Calculated properties

crystal & space group & case & theory & remark & result \\
\hline
La3RuPb & Pm-3m & - & hybrid DFT (HSE06) & - & DOS near E_F (about ±0.2 eV) 0.394 states/eV per atom \\
intermetallic MnFe6Pt & Pmm2, no. 25 & - & DFT-PBEsol & - & DOS near E_F (about ±0.2 eV) 1.000 states/eV per atom; spin polarization ratio near the Fermi energy 20.63 %; largest local spin magnetic moment μ_spin 2.651 Bohr magnetons \\
SrBiSeS & R3m, no. 160 & - & DFT-PBEsol & - & DOS near E_F (about ±0.2 eV) 0.522 states/eV per atom; average Fermi velocity 4.363 10⁵ m/s \\
half-Heusler HoNiBi & - & - & HISS & - & DOS near E_F (about ±0.2 eV) 1.407 states/eV per atom; spin polarization ratio near the Fermi energy -75.82 %; largest local spin magnetic moment μ_spin 3.369 Bohr magnetons \\
TlMnF6 & R-3 & - & DFT-PBEsol & - & DOS near E_F (about ±0.2 eV) 0.390 states/eV per atom; spin polarization ratio near the Fermi energy 8.92 %; Voigt–Reuss–Hill shear modulus 12.01 GPa; isotropic Young's modulus in the Voigt–Reuss–Hill (VRH) scheme 21.32 GPa; C11 19.84 GPa; C12 -12.86 GPa \\
PtZn2Sn & P63/mmc & - & DFT (LDA) & doubtful: the k-mesh, or the interpolation on it, may be too coarse & DOS near E_F (about ±0.2 eV) 0.234 states/eV per atom \\
molybdenum cobalt nickel silicide (Mo3Co2NiSi3) & P3m1, no. 156 & uniaxial strain ε = -1% along [1-100] & hybrid DFT (HSE06) & - & DOS near E_F (about ±0.2 eV) 0.412 states/eV per atom; strain-induced change in total energy 0.270 meV atom⁻¹; σ_uniaxial (tensile > 0) -0.866 GPa \\
CaRhFeAsP & Imm2 & - & DFT (r2SCAN) & - & DOS near E_F (about ±0.2 eV) 0.409 states/eV per atom \\